one-shot HSE06 on r2SCAN+rVV10 orbitals and geometries predicts that a freestanding ZrO2 membrane with (-111) faces and 6 cation layers, derived from the monoclinic P21/c polymorph (bare, doped with 2 La for Zr and 1 O vacancy per 44 Å² cell, dopants in the outermost cation layer) (remark: not checked against measurements) has a solution energy (hexagonal La2O3 consumed, monoclinic ZrO2 formed) of -0.559 eV per La.
r2SCAN + SOC + Boltzmann transport with a constant relaxation time predicts that Zr2Au2In (P4/mbm) (r2SCAN structure) (remark: the same calculation in r2SCAN missed its lab check on Hall coefficients for a constant mean free path; a component's sign depends on the scattering that is assumed; so anisotropic that a polycrystal's value can lie far from the mean) has a weak-field ordinary Hall coefficient at 295 K with the magnetic field along the a axis of -2.11 ×10⁻¹⁰ m³/C, a R_H (ordinary, B → 0, B ∥ c, T = 295 K, negative if electron-like) of -12.8 ×10⁻¹⁰ m³/C and a direction-averaged ordinary low-field Hall coefficient R_H at 295 K (negative for electrons) of -5.66 ×10⁻¹⁰ m³/C.
r2SCAN with semicore states predicts that an O atom (bonded to 1 In, 1 Ga and 2 Zn at 1.87 to 2.32 Å) in amorphous In-Ga-Zn oxide (In:Ga:Zn = 1:1:4) (defect-free, quenched sample 1) (remark: such values missed their lab check; a learned potential made the glass) has a C_Q(¹⁷O) of 1.62 MHz.
PBE0-D3(BJ)//ωB97X-D3(BJ) gives gaseous Sn(CF3)⁻ (triplet, anion of: (trifluoromethyl)tin) (remark: the singlet is spin-contaminated, so the true gap is probably about twice this) a singlet energy relative to the triplet (without ZPE) of 0.23 eV.
r2SCAN+rVV10 predicts that Ru (single atom) / free-standing 1L h-BN with tetravacancy (1 B + 3 adjacent atoms missing) (remark: this method missed its lab check) has an E_ads at the most favorable site, referenced to the isolated atom, positive for binding of 4.33 eV, an energy at the most stable site relative to bulk Ru of 2.34 eV and an energy of the most strongly bound site measured from the adatom state on the pristine sheet of -3.45 eV.
PBE0-D3(BJ)//ωB97X-D3(BJ) predicts that F⁻ formation from gas-phase GaF by electron attachment with loss of atomic Ga (remark: not checked against measurements) has a thermodynamic threshold energy at 0 K of 2.61 eV.
a collision-limit estimate on r2SCAN-D4//PBE0-D3(BJ) predicts that the gas-phase reaction GaCl2I → GaClI + Cl (remark: not checked against measurements) has an upper bound on log10(k∞/s⁻¹) at 200 °C of -25.5, an upper bound on log10(k∞/s⁻¹) at 300 °C of -18.1 and an upper bound on log10(k∞/s⁻¹) at 400 °C of -12.8.
HSE06 hybrid DFT gives substitutional Sn on an Ga site with added H near the amorphous HfO2/amorphous InGa3Zn2O8 interface (1.4 Å into the amorphous InGa3Zn2O8 from interface 1) (remark: one site in one model; the passivant doesn't stay bonded at the defect) a M_tot (spin) for charge state +1 of 1 μB and a largest atomic Hirshfeld spin population, on Sn, charge state +1 of 0.39 μB.
RPBE ΔSCF on r2SCAN+rVV10 geometries gives an N atom (in C4H10NSi; bonded to 2 C and Si) of reacted SiH3(NEt2) (split into C4H10NSi (on Ir) and 3 × H (on Ir)) on bare Ir(111) (coverage 0.98 per nm²) (remark: its lab check passed, but had no case like this; other products may be lower) a N 1s core-level binding energy relative to E_F (calibrated against one experimental peak) of 398.22 eV.
DFT-LDA predicts that the Ruddlesden-Popper phase Sr4Ti3O10 ((001) film clamped to the lattice of SrRuO3, space group Cmce, the ideal Ruddlesden-Popper cell's axes a ≤ b, single domain at 0 K and fixed strain) (remark: the same calculation in r2SCAN+rVV10 missed its lab check; functionals disagree on whether it's polar; its symmetry isn't settled) has an average static dielectric constant of 242, a static out-of-plane permittivity of 34.2, a static dielectric tensor component ε_aa of 346, a static ε_r along b of 346 and a static relative permittivity along the c axis of 34.2.
RPBE gives Ru substituting for Al at the Σ7 (321)[-111] symmetric tilt grain boundary in CsCl-type RuAl (one antisite atom per 1.00 nm²) (remark: not checked against measurements) a ΔE_seg for the lowest-energy segregation site, bulk RuAl substitutional reference (negative = attractive) of -0.52 eV.
RPBE ΔSCF on r2SCAN+rVV10 geometries predicts that a Si atom (in C5H16NSi2; bonded to N and 2 C, and to 2 W of the surface) of reacted SiMe3(NHSiMe3) (split into C5H16NSi2 (on W) and CH3 (on W)) on bare W(110) slab (coverage 0.88 per nm²) (remark: its lab check passed, but had no case like this; other products may be lower) has a Si 2p3/2 core-level binding energy relative to E_F (calibrated against one experimental peak) of 100.28 eV.
DFT-LDA predicts that perovskite SrTiO3 with 1 Ti replaced by Sc and 1 O by F in a supercell of 8 formula units (lowest arrangement found, stress-free, space group Cm, pseudocubic axes a ≤ b ≤ c) (remark: not checked against measurements; the cell is polar, so this may be a frozen ferroelectric's response; omits the quantum motion that keeps real SrTiO3 non-polar; includes local shifts around the defects) has an ionic polarization P_ion (nominal charges) of 7.8 μC/cm2.
vdW-DF2 gives CF2 on θ-TaN(0001) carrying a complete NH overlayer in the lattice sites of the next N layer (coverage 1.12 per nm², intact) (remark: an idealized termination; at best metastable, as a reacted form is lower in r2SCAN+rVV10; a bond of the surface opens) a shortest adsorbate–surface C–N distance of 1.25 Å.
HISS gives regular Ga-O bond near the a-Al2O3/a-InGaZnO4 interface (2.3 Å into the amorphous InGaZnO4 from interface 1, total charge 0, reaction: among the atoms of Ga-O + HF, a step that breaks Ga-O and O-H and forms O-H) (remark: one path at one site in one model; a more direct path may be much lower; not checked against measurements) an E_TS − E(site⁰) − E(HF, gas) of 0.38 eV.
r2SCAN meta-GGA gives a Zn atom (bonded to 5 O; 2.82 Å from the defect) at an O vacancy (charge 0; the missing O was bonded to 3 In and 1 Zn; nearest metals Zn at 1.8 Å, In at 2.0 Å, In at 2.5 Å, In at 2.7 Å and Zn at 2.8 Å) in amorphous In-Zn-O with In:Zn = 1:1 (remark: not checked against measurements; a learned potential made the glass; with the core hole its sign may differ) a Zn 1s XPS binding energy shift (initial-state approximation) referenced to the mean of all Zn sites in the defect-free film of -0.36 eV and an initial-state Zn 1s core-level shift (CLS) from the same atom's binding energy in the pristine structure of 0.02 eV.
harmonic transition-state theory on r2SCAN+rVV10//rev-vdW-DF2 predicts that MoOI2* → MoI2* + O* on Mo(110) (remark: the same calculation in rev-vdW-DF2 missed its lab check on barriers; a bond is so stretched that an adsorbate may be little more than its pieces; the saddle has no imaginary mode on a rigid slab) has a log10 of the reverse rate constant in s⁻¹ at 300 °C, per site at unit coverages of 6.5.
LAK + Boltzmann transport with a constant mean free path gives Al2CuMg (Cmcm) (r2SCAN structure, axes a < c < b) (remark: the same calculation in r2SCAN missed its lab check) a Hall carrier density at 295 K from the absolute value of the average Hall coefficient of 2.04 ×10²² cm⁻³ and a Hall mobility at 295 K divided by the mean free path in nm of 2.51 cm² V⁻¹ s⁻¹.
PBEsol on r2SCAN geometries predicts that substitutional S on the C sublattice at an anti-phase boundary on (110) in SiC (F-43m) (after sliding sideways from the ideal structure, charge 0) (remark: not checked against measurements; the reference site may not be converged; the charge may not stay on the guest) has a segregation energy at the site closest to the fault plane (negative = bound) of -0.252 eV.
PBE0-D3(BJ) predicts that the gas-phase reaction Cu(hfac)(PEt3) → Cu(hfac) + PEt3 (hfac: hexafluoroacetylacetonato) (remark: this method missed its lab check) has a bond dissociation enthalpy, ΔH_298 of 210.0 kJ/mol and an entropy of reaction at 298 K and 1 bar of 162 J/(mol K).
a collision-limit estimate on ωB97M(2)//PBE0-D3(BJ) predicts that the gas-phase reaction AlHF2 → AlHF + F (remark: not checked against measurements) has an upper bound on log10(k∞/s⁻¹) at 200 °C of -54.8, an upper bound on log10(k∞/s⁻¹) at 300 °C of -42.2 and an upper bound on log10(k∞/s⁻¹) at 400 °C of -33.4.
scalar-relativistic r2SCAN predicts that the Co + Sn system (two neutral atoms in free space) (lowest electronic state found, spin-unrestricted) has a number of unpaired electrons (n_α − n_β) at r = 0.7 Å of 3, a number of unpaired electrons (n_α − n_β) at r = 0.8 Å of 3, a number of unpaired electrons (n_α − n_β) at r = 0.9 Å of 3, a number of unpaired electrons (n_α − n_β) at r = 1 Å of 3, a number of unpaired electrons (n_α − n_β) at r = 1.1 Å of 3 and a number of unpaired electrons (n_α − n_β) at r = 1.2 Å of 1.
r2SCAN+rVV10//rev-vdW-DF2 predicts that CHC on the mixed nitrogen/titanium-terminated TiN (100) surface (remark: the same calculation in rev-vdW-DF2 missed its lab check) has an E_f (vs. CH4(g), H2(g)) of 4.27 eV.
HSE06-D3//r2SCAN+rVV10 gives pyridine adsorbed on Ge(100)-(2×1), with one H on each dimer atom (coverage 0.78 per nm², intact) (remark: not checked against measurements) an adsorption energy, defined as E(adsorbate/surface) − E(surface) − E(free adsorbate) of -0.35 eV.